DFT results

crystal; symmetry; case; theory; theoretical widest gap in the density of states around E_F [eV]; theoretical energy gap between occupied and unoccupied states [eV]
ordered Ge2.5Si0.5N4; Pm; neutral point defect V_N (site 2 of 8), 28-atom cell; PBEsol; 1.394; 0.000
magnesium cobalt sulfide; Fd-3m; point defect As_S, 1 in 16; LDA; 0.222; 0.000